r2SCAN+rVV10 run on SrSbO2Cl (P21/m) finished: computed minimum direct band gap = 4.066 eV
HSE run on SrAu2ZnGa (I-4m2, No. 119), point defect Cd_Ga, 1 in 5 finished: density of states within about 0.4 eV of the Fermi energy = 0.399 states/eV per atom
r2SCAN+D4 run on BaAgInP2 (C2/m), (001) surface, 9.1 Å film finished: CBM depth below vacuum = 2.3 eV
HSE run on Nb4W2Mo3 (P-3m1, No. 164), point defect Zr_Nb (14-fold site), 1 in 16 (remark: doubtful: the average over energy may be far from the value at the Fermi level itself, and can even change the other way) finished: density of states within about 0.4 eV of the Fermi energy = 0.518 states/eV per atom